First-principles data

Within transition-state theory on r2SCAN+rVV10 (no better than guessing on published processes), the initial uptake of tricarbonyl(trimethylenemethane)ruthenium with no inhibitor on bare Cu(100) versus amorphous SiO2 with 4.1 OH per nm² (precursor at 10 Pa) (remark: this method missed its lab check on sticking probabilities; first steps on ideal surfaces, not a film's selectivity; one patch of a glass that a learned potential made; the reference surface relaxed to a lower form; the slab has a lower form; this approach missed its lab check on selectivity; uptake on Cu(100) may be too high) is found to have a log10 of the uptake rate ratio of Cu(100) to SiO2 at 150 °C of 7.6.